Calculated properties

PET-MAD corrected by r2SCAN, by classical dynamics predicts that Zr3GaC2 (P63/mmc, hexagonal) (temperature: 1600) has a mean α_L (300–1600 K) from MD with a DFT-corrected interatomic potential of 8.6 ×10⁻⁶ K⁻¹.